Calculated properties

a-InGaZnO4, O atom (neighbours Ga at 1.80 Å (which has 4 O), Zn at 1.87 Å (4 O), In at 2.20 Å (6 O); 3.53 Å from the defect) at an O vacancy (charge 0; the missing O was bonded to 1 Ga and 2 Zn; nearest metals Zn at 1.8 Å, Zn at 2.4 Å, Ga at 3.5 Å, Zn at 3.6 Å and Zn at 3.6 Å)
functional: r2SCAN ΔSCF
remark: not checked against measurements; a learned potential made the glass; it may ionize in a larger cell; includes a lasting rearrangement of the glass
core-level O 1s binding-energy shift (relative to its element's mean in the defect-free film): -0.36 eV

STi (space group P-6m2, no. 187), r2SCAN structure
functional: HSE
mean Fermi velocity: 3.86 ×10⁵ m/s

Si(CH3)2/Mo(110) adsorption system
functional: rev-vdW-DF2
shortest bond from adsorbate Si to surface Mo: 2.51 Å
shortest bond from adsorbate C to surface Mo: 2.63 Å
longest C-H bond length within the adsorbate: 1.13 Å
longest C-Si bond length within the adsorbate: 1.94 Å

BuNH2 adsorbed on bare TiN(100), coverage 0.86 per nm², intact
functional: r2SCAN+rVV10
shortest bond from adsorbate N to surface Ti: 2.31 Å
largest change in C-N bond length on adsorption: 0.015 Å